Ir2Si in Pnma, compare: mixture by DFT-LDA => V<sub>LDA</sub> 13.14 Å³ per atom, E<sub>f</sub> (LDA) -0.505 eV/atom
orthorhombic BCLuRe<sub>2</sub> in Cmcm, #63, compare: mixture by DFT-LDA => V<sub>LDA</sub> 12.61 Å³ per atom, E<sub>f</sub> (LDA) -0.409 eV/atom
Ac3Au2Si2 in Immm, compare: mixture by DFT-LDA => V<sub>LDA</sub> 26.27 Å³ per atom, E<sub>f</sub> (LDA) -0.731 eV/atom
monoclinic GaLiO<sub>4</sub>Zn<sub>2</sub> in Pc, #7, compare: mixture by DFT-LDA => V<sub>LDA</sub> 10.79 Å³ per atom, E<sub>f</sub> (LDA) -1.989 eV/atom